Calculated properties

Calculations on SiH$_{2}$F* → SiH$_{2}$* + F* on Ni/Si-terminated NiSi(111) with optB88-vdW//rev-vdW-DF2 (remark: not checked against measurements) yield a reaction energy for separately adsorbed reactants and products of -0.46 eV.
With HSE06 on r²SCAN geometries, we obtain for an In atom (bonded to 6 O at 2.11 to 2.44 Å) in amorphous indium zinc oxide with an atomic In:Zn ratio of 2:1 (pristine structure from quench run 2) (remark: such values missed their lab check, which had only other elements; a learned potential made the glass) a C_Q (e²qQ/h) of ¹¹⁵In of 314 MHz.
Calculations on a regular arsenic-arsenic bond near the interface of Al$_{2}$O$_{3}$ with the arsenic-terminated (001) face of In$_{0.5}$Ga$_{0.5}$As (1.2 Å into the In0.5Ga0.5As from interface 2, the lower As-terminated (001) face of In0.5Ga0.5As against Al2O3, total charge 0, reaction: As-As + H2O → As-OH + H-As) with HSE06 hybrid DFT (remark: one path at one site in one model; an end point may not be fully relaxed; the end is hardly a minimum; the path dips below its start; not checked against measurements) yield an energy difference between final and initial states, E$_{f}$ − E$_{i}$ of 0.65 eV.
Calculations on interstitial Pt in wurtzite GaN (P6$_{3}$mc) (charge 0, atom: N with 3 Ga at 1.87 to 1.96 Å and 1 Pt at 2.05 Å, 2.0 Å from the defect) with PBEsol ΔSCF on r²SCAN geometries (remark: such values missed their lab check) yield a N 1s core-electron binding energy shift (ΔCEBE) relative to the pristine lattice of -0.58 eV.
Calculations on the removal of one surface atom as GeCl2(g) on initially bare Ge(100), with buckled dimers (p(2×2)), after adsorbing 3.1 Cl per nm² (1.28 nm² cell) with rev-vdW-DF2//r²SCAN+rVV10 (remark: not checked against measurements; an upper bound) yield a ΔE$_{removal}$ at the most favorable site found, with any ligands drawn from the surface of 2.76 eV.
With HSE06+D3(BJ)//r²SCAN+rVV10, we obtain for a single Re adatom on Si(111), with one H on each top Si atom (including any reaction with the surface) (remark: the same calculation in r2SCAN+rVV10 missed its lab check; it reacts with the surface, and a lower structure may well be missing; the program warned about an electronic state) an energy required to remove the adatom from the surface to vacuum as a free atom of 3.90 eV.
With TASK, we obtain for missing O atom with H added, near the boundary of amorphous Al$_{2}$O$_{3}$ on amorphous InGa$_{3}$Zn$_{2}$O$_{8}$ (at a depth of 0.4 Å in amorphous Al$_{2}$O$_{3}$ from interface 2) (remark: one site in one model; shallow levels aren't counted; the passivant doesn't stay bonded at the defect; includes a wider rearrangement of the stack) an energetically favored charge state with the Fermi level at the top of the valence band of amorphous InGa$_{3}$Zn$_{2}$O$_{8}$ of 3 e and a thermodynamically stable charge state for E$_{F}$ at the a-InGa$_{3}$Zn$_{2}$O$_{8}$ CBM of 1 e.
Calculations on interstitial Zn in 3C-SiC (charge state +2, free-carrier scattering neglected) with PBEsol (partly with r²SCAN force constants) + T-matrix and Boltzmann transport (remark: the same calculation in r2SCAN missed its lab check on dopants that give free carriers; the defect's scattering is probably a little low; may not be converged in the phonon mesh) yield a threshold defect concentration (10% decrease in lattice thermal conductivity κ$_{lat}$, 300 K) of 2.3e+18 cm^-3 and a threshold defect concentration (50% decrease in lattice thermal conductivity κ$_{lat}$, 300 K) of 4.9e+19 cm^-3.
Calculations on interstitial Co in zincblende CdS (growth conditions chosen to minimise the dopant's formation energy, Co chemical potential 0 eV referenced to the element) with r²SCAN with HSE06 band edges (remark: a lower state may be missing; not checked against measurements) yield a defect formation energy of the +2 charge state for E$_{F}$ at the valence band edge of -1.18 eV, a defect formation energy of the +1 charge state for E$_{F}$ at the valence band edge of 0.08 eV and a defect formation enthalpy with the Fermi energy at midgap of 0.93 eV.
With harmonic transition-state theory on optB88-vdW//rev-vdW-DF2, we obtain for the reaction SiClN(C(CH3)(NCH(CH3)2))(CH(CH3)2)* → iPr-amd* + SiCl* on Co/Si-terminated CoSi(100) (iPr-amd: N,N'-diisopropylacetamidinate) (remark: the same calculation in rev-vdW-DF2 missed its lab check on barriers) a 200 °C forward rate constant, log10(k/s⁻¹) of 11.2, a 300 °C forward rate constant, log10(k/s⁻¹) of 11.5, a 400 °C forward rate constant, log10(k/s⁻¹) of 11.6 and a log10 of the reverse rate constant in s⁻¹ at 300 °C, per site at unit coverages of 7.8.
Calculations on the gas-phase dissociative electron attachment e⁻ + SF2Cl → SF2 + Cl⁻ with CCSD(T)//ωB97X-D3(BJ) (remark: not checked against measurements) yield a thermodynamic threshold (T = 0 K) of -2.57 eV.
With transition-state theory on ωB97M-V//r²SCAN+rVV10, we obtain for tetrakis(dimethylamido)hafnium adsorbed on a full inhibitor layer of bis(dimethylamino)dimethylsilane (bound by SiMe2(NMe2)2 + H* → SiC4H12N* + C2H7N; 0.7 per nm²) on methylated amorphous SiO2 (a model of SiOCH), with 2.8 Si-CH3 and 1.4 OH per nm² (1.45 nm² cell) (remark: not checked against measurements; one patch of a glass that a learned potential made; the slab may have a lower form; with estimated vibrations) an Arrhenius activation energy E$_{a}$,des for desorption of the intact molecule, T = 250 °C of 0.81 eV, a 150 °C rate constant for desorption as the intact molecule, as log10(k/s⁻¹) of 9.4, a 250 °C rate constant for desorption as the intact molecule, as log10(k/s⁻¹) of 11.3 and a 350 °C rate constant for desorption as the intact molecule, as log10(k/s⁻¹) of 12.5.
Calculations on an In atom (bonded to 6 O at 2.09 to 2.35 Å) in amorphous indium gallium oxide with an atomic In:Ga ratio of 3:1 (pristine structure from quench run 3) with HSE06 on r²SCAN geometries (remark: such values missed their lab check, which had only other elements; a learned potential made the glass) yield a C_Q (e²qQ/h) of ¹¹⁵In of 177 MHz.
With r²SCAN on r²SCAN+rVV10 geometries, we obtain for a surface N atom (bonded to H and 2 Si; 0.2 Å below the surface's top heavy atom; one of 9 alike) of β-Si3N4(0001) with 6.0 Si-H and 6.0 NH per nm² a net Bader charge of the nitrogen atom in the ground state of -1.97 e and a QTAIM charge of N in the presence of the core hole, including the hole's charge of -1.55 e.
Calculations on the reaction CH3OH* → CH3* + OH* on Ru(0001) precovered with 1.9 (EtCp) per nm² (in-plane cell area 1.59 nm²) with RPBE//rev-vdW-DF2 (remark: a structure isn't fully relaxed) yield an activation barrier relative to the adsorbed reactant of 1.83 eV, a reverse activation energy relative to the separately adsorbed products of 1.90 eV and an E$_{TS}$ − E(gas-phase reactant) of 1.85 eV.
Calculations on an O atom (bonded to 2 In and 1 Ga at 1.79 to 2.21 Å) in amorphous In-Ga-Zn oxide (In:Ga:Zn = 2:2:1) (defect-free, quenched sample 5) with r2SCAN meta-GGA (remark: such values missed their lab check; a learned potential made the glass) yield an oxygen-17 quadrupolar coupling C_Q of 4.03 MHz and an EFG asymmetry parameter η of 0.71.
Calculations on AlClI$_{3}$* → AlClI$_{2}$* + I* on Al/Ni-terminated NiAl(110) with rev-vdW-DF2 (remark: this method missed its lab check; an adsorbate has partly split; the saddle has no imaginary mode on a rigid slab) yield an activation barrier relative to the adsorbed reactant of 0.00 eV.
Calculations on the reaction Si-O + NH3 → Si-NH2 + H-O of one molecule with one Si-O bond in amorphous MgSiO3 (at one 1.63 Å bond picked as typical, with the attacked Si bonded to 4 O, and the leaving O to 2 Si at an angle of 125° to the bond, with the molecule beside it, before it reacts) with r²SCAN+rVV10 (remark: a learned potential made the glass; other bonds change too) yield a r(Si_attacked–O_leaving) of 1.63 Å, a distance of the molecule's nitrogen atom from the attacked silicon atom of 4.17 Å, a N(molecule)–H(transferred) distance of 1.02 Å and a distance between the leaving O and the transferred H of 3.16 Å.
Calculations on a slab model of the orthorhombic Pca21 HfO$_{2}$ (001) surface (free-standing, 8 cation layers) (polar axis [001], adsorbed species: OH⁻ (positive face) and H⁺ (negative face), 1 each per 26 Å²) with HSE06 on r²SCAN+rVV10 geometries (remark: not checked against measurements; sensitive to the arrangement of H) yield a vacuum level of the positively polarized surface relative to the negatively polarized surface of 0.41 eV.
Calculations on the gas-phase dissociation InH2(NMe3) → InH2 + NMe3 with B2GP-PLYP-D3(BJ)//ωB97X-D3(BJ) (remark: not checked against measurements) yield a bond dissociation energy D_0 of 0.83 eV.
With r2SCAN meta-GGA, we obtain for an O atom (bonded to 3 Ga; 3.08 Å from the defect) at interstitial H (charge -1; as a hydroxyl; nearest metals Ga at 2.4 Å, Ga at 2.5 Å, Ga at 2.9 Å, In at 3.1 Å and Ga at 3.3 Å) in amorphous In-Ga-Zn-O (In:Ga:Zn = 1:4:1) (remark: such values missed their lab check; a learned potential made the glass; metals trap two of the electrons, and in HSE06 such forms are almost never as stable as charge +1) an oxygen-17 quadrupolar coupling C_Q of -3.99 MHz and an EFG asymmetry parameter η of 0.72.
With LDA on PBEsol geometries, we obtain for randomly placed Si atoms on Zr sites in ZrSi (Cmcm) (Zr-site fraction 12%, overall site fraction 6.2/100) (remark: many defects may have changed form on relaxing; not fully relaxed) a N(E$_{F}$) of 0.38 states/(eV atom).
Calculations on initially bare Si0.5Ge0.5(100), with buckled dimers (p(2×2)), after adsorbing 6.5 HCl per nm² (surface area of 1.23 nm² per cell) with r²SCAN+rVV10 (remark: a rebuilt layer, which a real surface needn't reach; one random arrangement of the alloy; this method missed its lab check on level shifts) yield a vacuum-referenced VBM of the slab's upper half of -5.74 eV and a LUMO level of the upper half of the slab relative to vacuum of -4.12 eV.
Calculations on the complex formed by a substitutional Mn impurity and a monovacancy in Nb (Im$\bar{3}$m) (in the lowest-energy configuration along its migration path) with r2SCAN meta-GGA yield an on-site magnetic moment of the solute of 3.3 μ_B and a total magnetization change on defect formation of 2.4 μ_B.